{"formula": "amorphous InGaZnO4 of low density (5.24 g/cm³)", "case": "Zn atom (with a share of the trapped electrons; neighbours O at 1.92 and 2.05 Å; H at 1.81 Å; nearest metal In at 2.54 Å; 1.25 Å from the defect) at an O vacancy with one H 2.5 Å away (charge -1; as H on metal; the missing O was bonded to 1 In and 2 Zn; the metals nearest to the vacant site are Zn at 1.2 Å, In at 1.9 Å, Zn at 2.8 Å, Ga at 3.1 Å and Ga at 3.4 Å)", "xc": "LAK ΔSCF on r2SCAN geometries", "remark": "not checked against measurements; a learned potential made the glass; metals trap two of the electrons, and in HSE06 such forms are almost never as stable as charge +1; without the cell's charged background, about 0.2 eV higher per unit of positive charge", "core-electron binding energy shift ΔCEBE of Zn 2p from the Zn mean in the defect-free film [eV]": 0.19}
{"formula": "amorphous gallium zinc oxide with an atomic Ga:Zn ratio of 1:5", "case": "Zn atom (with a share of the trapped electrons; neighbours O at 2.05, 2.06 and 2.14 Å; nearest metal Zn at 2.42 Å; 3.67 Å from the defect) at interstitial H (charge -1; as a hydroxyl; nearest metals Zn at 2.3 Å, Zn at 2.3 Å, Zn at 2.4 Å, Zn at 2.6 Å and Zn at 2.9 Å)", "xc": "r2SCAN ΔSCF", "remark": "not checked against measurements; a learned potential made the glass; it may ionize in a larger cell; metals trap two of the electrons, and in HSE06 such forms are almost never as stable as charge +1; includes a lasting rearrangement of the glass; without the cell's charged background, about 0.2 eV higher per unit of positive charge", "core-electron binding energy shift ΔCEBE of Zn 2p from the Zn mean in the defect-free film [eV]": -0.35}
{"formula": "amorphous In-Ga-Zn oxide (In:Ga:Zn = 5:1:6)", "case": "Zn atom (neighbours O at 1.88, 1.88 and 1.90 Å; nearest metal Zn at 2.63 Å; 2.14 Å from the defect) at an O vacancy (charge +2; the missing O was bonded to 2 In and 2 Zn; nearest metals Zn at 2.1 Å, In at 2.2 Å, In at 2.6 Å, Zn at 2.8 Å and Zn at 3.1 Å)", "xc": "r2SCAN ΔSCF", "remark": "not checked against measurements; a learned potential made the glass; without the cell's charged background, about 0.2 eV higher per unit of positive charge", "core-electron binding energy shift ΔCEBE of Zn 2p from the Zn mean in the defect-free film [eV]": 0.87}